formula & space group & system & method & result \\
\hline
PdAuIn2 & Fm-3m, No. 225 & - & PET-OMat-S (machine-learned potential) & ΔEf -0.29 eV per atom \\
Cr4Ga & I4/m & - & r2SCAN & calculated band gap 0.00 eV \\
W2N & P63/mmc, No. 194 & - & r2SCAN & volume per atom 12.1 Å³/atom \\
InAl2B2N5 & Imm2, No. 44 & +3% uniaxial strain parallel to [001] & PBEsol & volume per atom 9.3 Å³/atom \\